DFT results

dissociation of adsorbed Ru(CO)5 to adsorbed Ru(CO)4 and CO on the Ru(0001) surface with NH preadsorbed at a coverage of 7.5 nm⁻², 1.59 nm² cell; RPBE//rev-vdW-DF2 (remark: the layer has a lower arrangement that the search missed; the top lies below the separated reactants or products); ΔE_a,app (covered − clean), with gas-phase reference states: 0.57 eV
dissociation of adsorbed N2H4 into 2 adsorbed NH2 on Ir(111) at a Cp precoverage of 1.9 nm⁻², 1.61 nm² cell; rev-vdW-DF2 (remark: this method missed its lab check on clean surfaces' barriers; the layer has a lower arrangement that the search missed; the clean surface's cell may differ in width); ΔE_a,app (covered − clean), with gas-phase reference states: 0.48 eV
reaction Rh(MeCp)(chd)* → Rh(MeCp)* + chd* on Rh(211) precovered with 7.3 CO per nm², 1.78 nm² cell, chd: 1,3-cyclohexadiene; rev-vdW-DF2 (remark: this method missed its lab check on clean surfaces' barriers; the saddle has no imaginary mode on a rigid slab; the layer rearranges into a higher form than its reference, and a lower one may exist; the saddle is mainly another motion than the bond's breaking; the clean surface's value is doubtful; it binds differently on the clean surface); ΔE_a,app (covered − clean), with gas-phase reference states: 2.25 eV